{"compound": "gas-phase ligand exchange Al(CH3CH(CH3)O)(CH3)2 + Ga(CH3)3 → Al(CH3)3 + Ga(CH3CH(CH3)O)(CH3)2", "method": "ωB97M-V//ωB97X-D3(BJ)", "remark": "not checked against measurements", "reaction enthalpy at 298 K [kJ/mol]": 57.3, "Gibbs energy of reaction at 100 °C and 1 bar [kJ/mol]": 60.4, "Gibbs energy of reaction at 200 °C and 1 bar [kJ/mol]": 61.0, "Gibbs energy of reaction at 300 °C and 1 bar [kJ/mol]": 61.6, "Gibbs energy of reaction at 400 °C and 1 bar [kJ/mol]": 62.2}
{"compound": "HCO adsorbed on Ru(0001) with a precoverage of 5.9 CO nm⁻²", "system": "in-plane cell area 1.02 nm²", "method": "RPBE//rev-vdW-DF2", "remark": "the same calculation in rev-vdW-DF2 missed its lab check on clean surfaces; an adsorbed state may be short-lived", "formation energy (against CH4(g), H2O(g) and H2(g)) [eV]": 2.19, "change in adsorption energy from the clean surface (positive if weaker) [eV]": 0.31}
{"compound": "La2O3(0001) (hexagonal, hydroxylated, 10.0 OH/nm²)", "system": "band of the bend of OH bonded to two La (mixed with the bend of OH bonded to three La; the 3rd highest in wavenumber of 3 such; one mode per cell) at the reacting site before the step O-H* + MoO2Cl2 → O-MoO2Cl* + HCl, in-plane cell area of 1.2 nm²", "method": "r2SCAN+rVV10", "remark": "one of several forms of this termination", "share of the named motion in the band [%]": 80}
{"compound": "a shorted capacitor of wurtzite Al0.67Sc0.33N (0001) between Mo(110) electrodes", "system": "8 cation planes thick, ordered alloy with zigzag chains of the rarer cation, bcc Mo strained to fit the film, abrupt single-domain model, with Ru in place of the metal of the electrode's first plane at its top interface, polarized toward the top interface, planes counted from the interface that the polarization points away from", "method": "r2SCAN+rVV10", "remark": "not checked against measurements; an electrode reconstructed", "density of states at the Fermi level in cation plane 1 [per eV per cation]": 0.045, "density of states at the Fermi level in cation plane 2 [per eV per cation]": 0.0048, "density of states at the Fermi level in cation plane 3 [per eV per cation]": 0.00068, "density of states at the Fermi level in cation plane 4 [per eV per cation]": 0.00011, "density of states at the Fermi level in cation plane 5 [per eV per cation]": 0.00023, "density of states at the Fermi level in cation plane 6 [per eV per cation]": 0.0015}
{"compound": "MnCl2 surface with (10-14) orientation", "system": "reaction Mn(CNCH3)* + 2 Cl* → Mn vacancy + MnCl2(CNCH3)(g) at a top Mn atom (originally bonded to 5 Cl), surface area of 1.58 nm² per cell", "method": "rev-vdW-DF2//r2SCAN+rVV10", "remark": "not checked against measurements", "desorption energy of the etch product [eV]": 2.26}
{"compound": "Ge dangling bond (backed by two Ge and one O) with added O near the interface of GeO2 on Ge(001)", "system": "0.8 angstroms inside the germanium from interface 1", "method": "r²SCAN", "remark": "one site in one model; one charge is only metastable; a lower structure may be missing; the passivant also bonds to other atoms; includes a wider rearrangement of the stack; its depth differs with its charge; the same calculation in HSE06 missed its lab check", "transition level above valence band of Ge (+1/-1) [eV]": -0.08, "transition level above valence band of Ge (0/-1) [eV]": -0.26}
{"compound": "wurtzite AlN(0001) capacitor with short-circuited Pt(111) electrodes", "system": "8 cation planes thick, fcc Pt strained to fit the film, abrupt single-domain model, with 1 N added for each outermost cation at its top interface, polarized away from the top interface", "method": "PBEsol on r2SCAN+rVV10 geometries", "remark": "the same calculation in HSE06 missed its lab check; an electrode reconstructed", "electron barrier (interface that the polarization points away from) [eV]": 3.50, "electron barrier (interface that the polarization points toward) [eV]": 3.00, "hole barrier (interface that the polarization points away from) [eV]": 0.71, "hole barrier (interface that the polarization points toward) [eV]": 1.21}
{"compound": "reaction [Ga(C2O4)2(H2O)2]⁻(aq) + C2O4²⁻(aq) ⇌ [Ga(C2O4)3]³⁻(aq) + 2 H2O", "system": "ligand, in any protonation state: oxalate", "method": "r2SCAN-D4/SMD//B3LYP-D4 with 12 explicit outer waters", "remark": "the same calculation in ωB97M-V/SMD missed its lab check; the method's mean absolute error on like measurements is 2.9 log units", "log10 of the binding constant at 25 °C": 2.3}
{"compound": "amorphous Ga-Zn oxide (Ga:Zn = 1:1)", "system": "Zn atom (bonded to 4 O; 2.87 Å from the defect) at an O vacancy holding one H (charge -1; as H on metal; the missing O was bonded to 2 Ga and 1 Zn; nearest metals Ga at 1.9 Å, Zn at 2.1 Å, Ga at 2.6 Å, Zn at 3.0 Å and Zn at 3.1 Å)", "method": "r²SCAN", "remark": "not checked against measurements; a learned potential made the glass; metals trap two of the electrons; without the cell's charged background, about 0.2 eV higher per unit of positive charge; with the core hole its sign may differ", "initial-state Zn 1s binding-energy shift (relative to its element's mean in the defect-free film) [eV]": -0.41, "initial-state Zn 1s binding-energy shift (relative to the same atom without the defect) [eV]": -0.06}
{"compound": "La,Y-codoped polar orthorhombic (Pca2_1) HfO2 with La on 3.12% and Y on 3.12% of the cation sites and compensating vacancies on 1.56% of the O sites", "system": "zero pressure, one Hf30LaYO63 SQS", "method": "r2SCAN+rVV10", "density [g/cm³]": 10.194, "effective polar phonon frequency [cm-1]": 303}
{"compound": "Al at the Ir(111)/TaN(0001) coincidence interface with N-terminated WC-type TaN", "system": "solute coverage 1 atom per 1.02 nm², 16:13 coincidence cell, 13.9° rotation, TaN strained 2.7% and 2.7%", "method": "r²SCAN", "remark": "not checked against measurements; an idealized interface, with no sites tried inside the TaN", "segregation energy from a substitutional site in bulk Ir (negative if bound) (most stable site) [eV]": -0.89}
{"compound": "the reaction Al(C2H5)2(hfac)* → Al(C2H5)(hfac)* + C2H5* on Al/Cu-terminated η2-CuAl(001) (axes b < c < a)", "system": "hfac: hexafluoroacetylacetonate", "method": "harmonic transition-state theory on r2SCAN+rVV10//rev-vdW-DF2", "remark": "the same calculation in rev-vdW-DF2 missed its lab check on barriers", "log10 of the forward rate constant in s⁻¹ (200 °C)": 7.7, "log10 of the forward rate constant in s⁻¹ (300 °C)": 8.5, "log10 of the forward rate constant in s⁻¹ (400 °C)": 9.1, "log10 of the backward rate constant in s⁻¹ (300 °C, per site at unit coverages)": 1.6, "log10 of the reaction probability per collision from the gas (300 °C)": 0.0}
{"compound": "TiO2(001) (anatase, hydroxylated, terminal OH at 4.7 nm⁻²)", "system": "C atom (in C11H24N3Zr; bonded to H, 2 C and Zr; one of 5 alike) of reacted ZrCp(NMe2)3 (turned into C11H24N3Zr (with H from the slab, on O)), surface coverage 0.78 nm⁻²", "method": "r2SCAN on r2SCAN+rVV10 geometries", "remark": "the real surface's full reconstruction is left out; other products may be lower", "Bader charge of C (ground state) [e]": -0.10, "Bader charge of C (with the core hole, counting its charge) [e]": -1.27, "adsorbate's gain of Bader electrons with the core hole (which overstates the charge transfer)": 0.08, "range of the initial-state C 1s shifts over the like atoms (highest less lowest) [eV]": 0.15}
{"compound": "fluorinated α-Al2O3(0001), with 15.3 F per nm²", "system": "reaction Al* + 3 F* + 3 iPrOH(g) → Al vacancy + Al(OiPr)3(g) + 3 HF(g) at a top Al atom (originally bonded to 3 O and 3 F), 1.37 nm² cell", "method": "HSE06-D3(BJ)//r2SCAN+rVV10", "remark": "r2SCAN+rVV10 missed its lab check on which materials etch", "overall reaction energy per atom removed [eV]": 5.99}
{"compound": "180°-twisted (antiparallel) HfS2 bilayer whose stacking slides from AbC AcB to AbC BaC", "system": "8 GPa pressure applied perpendicular to the layers, first letter is the lowest site, anion sites in capitals", "method": "optB86b-vdW", "remark": "not checked against measurements; this method probably binds layers somewhat too strongly", "sliding barrier [meV per unit cell]": 54.06, "sliding barrier per area [meV/Å²]": 4.783}
{"compound": "clean TiN(111), Ti-terminated", "system": "etch step HF(g) → F (on 3 Ti) + H (on 3 Ti) (HF breaking its H-F bond), surface area of 0.93 nm² per cell", "method": "r2SCAN+rVV10", "remark": "its electronic state is in doubt; r2SCAN+rVV10's magnetism here may be an artefact", "zero-point correction to the activation barrier (from the adsorbed state) [eV]": -0.07, "zero-point correction to the transition-state energy (relative to the separated reactants) [eV]": -0.09, "zero-point correction to the adsorption energy before reaction [eV]": -0.01, "zero-point correction to the reaction energy (from the separated reactants to the product) [eV]": -0.03}
{"compound": "H interstitial near the interface of a-Al2O3 and the (-201) face of β-phase Ga2O3", "system": "within amorphous Al2O3, 4.2 Å off interface 2, attached to 1 O in charge state q = +1, to 2 Al in charge state q = -1", "method": "HSE06", "remark": "one site in one model; its depth differs with its charge", "net spin moment (charge state -1) [μB]": 0.00, "length of the H atom's shortest bond, to Al (charge state -1) [Å]": 1.647, "intrinsic atomic orbital (IAO) charge of the H atom (charge state -1) [e]": -0.28}
{"compound": "amorphous silicon oxycarbide with 9% C and no H (modelled as Si42C10O64)", "system": "reaction Si-C + H2S → Si-SH + H-C of one molecule with one Si-C bond, at one 1.94 Å bond picked for a low transition state, with the attacked Si bonded to 3 O and 1 C, and the leaving C to 4 Si at angles of 106°, 110° and 114° to the bond", "method": "r2SCAN on r2SCAN+rVV10 geometries", "remark": "barely checked against measurements; the glass is a bond-switching model; probably about 0.2 eV too low, to judge by coupled cluster on molecules", "transition-state energy (relative to the free gas and the empty glass) [eV]": 2.03, "activation barrier (from the molecule's lowest state beside the bond) [eV]": 2.22}
{"compound": "Fe in place of Zn at the 180° domain wall on (21-30) in wurtzite ZnO", "system": "an IDB* with a kink every 2½ cells, whose step moves those kinks, charge +1, one defect per 89 Å² of wall", "method": "LDA on r2SCAN+rVV10 geometries", "remark": "not checked against measurements; uncorrected for its images' field, which can attract the wall", "binding energy to the wall (positive if they attract) [eV]": 0.080, "size of its energy difference between the two domains [eV]": 0.000}
{"compound": "MoC", "space_group": "P-6m2, #187", "system": "point defect In_i", "method": "optB86b-vdW on r2SCAN geometries", "remark": "not checked against measurements; it pushes an atom of C off its site", "solution energy (against bulk In) [eV]": 11.88}
{"compound": "clean Ge(001) 2×1", "system": "reaction SnH4(g) → SnH3* + H* (dissociative adsorption; SnH3 goes to the Sn atom and H to the Ge atom) at the two atoms of one dimer (bare Ge and bare Sn), A = 2.56 nm² per surface cell", "method": "rev-vdW-DF2//r2SCAN+rVV10", "remark": "not checked against measurements", "adsorption energy before reaction (negative if bound) [eV]": -0.44, "reaction energy (from the separated reactants to the product, at the best site found) [eV]": -1.32}
{"compound": "Hf", "space_group": "P6_3/mmc, #194", "system": "substitutional Pd solute on the Hf site at the (0001) deformation fault (I2)", "method": "RPBE on r2SCAN geometries", "remark": "not checked against measurements", "segregation energy (on the site nearest the fault plane, negative if bound) [eV]": -0.172, "segregation energy (on the lowest site near the fault, negative if bound) [eV]": -0.178}
{"compound": "β-Ga2O3", "system": "Ca_Ga-Li_i pair, charge +1, spin 1/2, on the Ga site with 6 O at a mean 2.00 Å, about C1 symmetry, nucleus: O with 3 Ga at 1.86 to 1.95 Å, 2.77 Å from the atom with the most spin", "method": "DD-PBE0 on HSE06 geometries", "isotropic ¹⁷O hyperfine coupling a [MHz]": -7.58, "axial ¹⁷O hyperfine coupling b (A∥ = a + 2b) [MHz]": -6.69, "quadrupole coupling eQVzz/h of ¹⁷O [MHz]": 6.79, "net spin on the atom (in its Voronoi cell) [electrons]": 0.035}
{"compound": "WSi2", "space_group": "I4/mmm", "system": "Cl migration by the interstitial mechanism, in the slowest direction, along [001]", "method": "PBEsol + harmonic transition-state theory on rescaled r2SCAN geometries and vibrations", "remark": "not checked against measurements; most of the impurity would be trapped at vacancies, so a measured diffusivity would be lower", "log10 of the diffusivity in m²/s (100 °C)": -32.5, "log10 of the diffusivity in m²/s (400 °C)": -20.4, "log10 of the diffusivity in m²/s (800 °C)": -14.7, "activation energy of diffusion (Arrhenius slope at 400 °C) [eV]": 2.01, "log10 of the diffusion prefactor D0 in m²/s (400 °C)": -5.3}
{"compound": "diffusion of the pair of substitutional Si and a vacancy on Al sites along the (112)[1-10] symmetric tilt grain boundary in θ-CuAl2", "method": "PBEsol", "remark": "not checked against measurements; the defect's lowest form includes an antisite, and might come apart", "segregation energy from the same defect in bulk CuAl2 (negative if bound) [eV]": -1.28}
{"compound": "amorphous multicomponent oxide with In, Ga and Zn cations in a mole ratio of 1:3:2", "system": "Zn atom (bonded to 4 O; 3.37 Å from the defect) at an O vacancy holding one H (charge +1; as H on metal; the missing O was bonded to 2 Ga and 2 Zn; nearest metals Zn at 1.7 Å, Ga at 1.9 Å, Ga at 2.3 Å, Zn at 2.4 Å and Ga at 3.4 Å)", "method": "r²SCAN", "remark": "not checked against measurements; a learned potential made the glass; without the cell's charged background, about 0.2 eV higher per unit of positive charge; with the core hole its sign may differ", "initial-state Zn 1s binding-energy shift (relative to its element's mean in the defect-free film) [eV]": 0.19, "initial-state Zn 1s binding-energy shift (relative to the same atom without the defect) [eV]": 0.01}
{"compound": "an O vacancy with added H near the interface of Al2O3 on GaN(0001)", "system": "4.8 Å into the amorphous Al2O3 from interface 1, the Ga face, (0001), of GaN against Al2O3", "method": "r²SCAN", "remark": "one site in one model; includes a wider rearrangement of the stack; the defect moves or rebonds away from this site; a lower structure may be missing; the passivant doesn't stay bonded at the defect; not checked against measurements", "binding energy (positive if bound) relative to interstitial H 5.1 Å into the amorphous Al2O3 (Fermi level at the VBM of GaN) [eV]": -1.34, "binding energy (positive if bound) relative to interstitial H 5.1 Å into the amorphous Al2O3 (Fermi level at mid-gap of GaN) [eV]": -1.34}
{"compound": "unsupported 6-cation-layer ZrO2 (001) slab cleaved from the antipolar Pbca phase", "system": "(hkl) on the 10.1 × 5.3 × 5.1 Å cell, no adsorbates, 1 Ti replacing Zr per 53 Å² in-plane cell, dopants in the mid-film layers", "method": "r2SCAN+rVV10", "remark": "not checked against measurements", "mean effective coordination number of Ti": 6.3, "mean bond length of Ti [Å]": 2.042, "mean Bader charge of Ti [e]": 2.35, "mean change in the bond vectors far from the dopants [Å]": 0.01}
{"compound": "Cu (fcc) sigma-7 (321)[-111] symmetric tilt grain boundary with Si solute", "system": "one solute per 0.96 nm² of boundary area", "method": "r²SCAN", "remark": "this method missed its lab check", "segregation energy from a substitutional site in bulk Cu (negative if bound) (most stable site) [eV]": -0.39}
{"compound": "amorphous multicomponent oxide with In, Ga and Zn cations in a mole ratio of 2:3:1", "system": "O atom (bonded to 3 Ga; 2.28 Å from the defect) at an O vacancy holding two H (charge +2; as one H on metal and a hydroxyl; the missing O was bonded to 2 In and 2 Ga; nearest metals Ga at 1.9 Å, Ga at 2.4 Å, In at 2.5 Å, In at 3.0 Å and In at 3.4 Å)", "method": "r²SCAN", "remark": "not checked against measurements; a learned potential made the glass; without the cell's charged background, about 0.2 eV higher per unit of positive charge; with the core hole its sign may differ", "initial-state O 1s binding-energy shift (relative to its element's mean in the defect-free film) [eV]": 0.03, "initial-state O 1s binding-energy shift (relative to the same atom without the defect) [eV]": 0.26}
{"compound": "polar Pca2₁ phase of Hf0.5Zr0.5O2 with 6.25 cat.% Mg and compensating vacancies on 3.12% of O sites", "system": "biaxially strained (0%) (001) film, single Hf15Zr15Mg2O62 SQS, coherent polarization reversal through the tetragonal structure", "method": "r2SCAN+rVV10", "remark": "the tetragonal structure is distorted", "mean travel of the anions relative to the cations [Å]": 0.496, "effective charge of an anion over its travel [e]": -1.98}
{"compound": "a single Re adatom on Fe(100)", "method": "RPBE", "remark": "the same calculation in r2SCAN+rVV10 missed its lab check on metal adatoms", "adsorption energy from the free atom (negative if bound) [eV]": -4.724}